Calculated properties

LiTiZr₂O₆ (lithium titanium zirconium oxide) (#87) (using the LiTiPb₂O₆ cell parameters) was studied in DFT-PBEsol, where its near-Fermi-level density of states (DOS, window half-width ≈ 0.2 eV) equals 0.389 states/eV per atom, its spin polarization P close to the Fermi level equals 7.71 % and its maximum site-projected spin moment equals 0.033 Bohr magnetons.